Computed values

| crystal | symmetry | system | method | remark | result | observed |
|---|---|---|---|---|---|---|
| ZrCu2Pb2 | I4/mmm | in the unit cell of ZrCu2Ge2 | hybrid DFT (HSE06) | without LO-TO splitting | maximum zone-center phonon frequency (no LO-TO splitting) 297 cm-1 | - |
| Ti3SiN2 | P63/mmc | on the lattice of Ti3GeN2 | DFT-PBEsol | - | ab-plane electron-phonon resistivity at 300 K 43.35 micro-ohm cm; phonon resistivity ρ_ph parallel to c at T = 300 K 56.40 micro-ohm cm; λ_e-ph 0.474; conduction-electron mean free path at 300 K 3.840 nm | - |
| MoV2S6 | R-3 | under uniaxial strain of +2.4% in the [11-20] direction | r2SCAN+rVV10 | without LO-TO splitting | maximum zone-center phonon frequency (no LO-TO splitting) 437 cm-1 | - |
| Zr4AgGa | I422 | under uniaxial strain of -1.6% in the [100] direction | hybrid DFT (HSE06) | - | calculated VBM–CBM gap 0.00 eV | - |
| MgScAu2 | P4/mmm | - | SOGGA | - | aggregate compressional wave velocity V_P 3.748 km s⁻¹; transverse elastic wave velocity in the polycrystal 1.865 km s⁻¹; θ_D from elastic constants 237.6 K | - |
| MgTi2Rh3 | P4/mmm | - | DFT-PBEsol | - | electrical resistivity at 300 K 44.6 micro-ohm cm | - |
| Ba2IrPdO6 | Fm-3m | in the unit cell of Ba2IrNiO6 | hybrid DFT (HSE06) | doubtful | calculated VBM–CBM gap 0.65 eV | - |
| Hf2TaV3N6 | R32 | - | DFT (r2SCAN) | - | ab-plane electron-phonon resistivity at 300 K 101.5 micro-ohm cm; phonon resistivity ρ_ph parallel to c at T = 300 K 59.72 micro-ohm cm; λ_e-ph 0.589; conduction-electron mean free path at 300 K 2.411 nm | - |
| Ta2HfSiC4 | P3m1 | - | OFR2 | - | formation energy from the elements -0.13 eV/atom | - |
| AlBN2 | P-4m2 | (110)-plane biaxial strain: +0.75% | DFT-PBEsol | - | ΔE vs. the undeformed cell 1.198 meV/atom; average in-plane stress (tensile positive) 3.318 GPa | - |
| ordered Ba0.5Sr0.5Te | P4/mmm | 1 GPa | B3PW91 | - | calculated E_g (direct) 2.742 eV | - |
| Si | C2/m | - | hybrid DFT (HSE06) | - | calculated E_g (direct) 1.147 eV | Si (phase not stated): smallest direct gap = 3.4 eV (4 K) |
| ordered Hf0.5Zr0.5Mo | Fm-3m | - | SevenNet-0 (machine-learned potential) | - | second-order elastic constant C11 201.7 GPa; second-order elastic constant C12 125.6 GPa; second-order elastic constant C44 -6.11 GPa | - |
| B3 BeS | - | under uniaxial strain of -1% in the [110] direction | DFT-PBEsol | - | lowest zone-center optical phonon frequency (negative if imaginary) 575.9 cm-1; orientation-averaged phonon thermal conductivity at 300 K 186.4 W m-1 K-1; mean κ_lat of the monoisotopic crystal at T = 300 K 206.7 W m-1 K-1 | - |
| LiAuH2 | R-3m | - | SCAN | - | calculated E_g (direct) 0.691 eV | - |
| SrMg2H6 | P-31m | (11-20)-plane biaxial strain: -0.75% | hybrid DFT (HSE06) | - | cell parameter a 5.117 Å; c-axis lattice parameter 5.091 Å; theoretical density 2.034 g/cc; nearest-neighbor distance averaged over all atoms 1.992 Å; minimum first-shell distance around Sr 2.414 Å; longest Sr bond length in the first coordination shell 2.419 Å | - |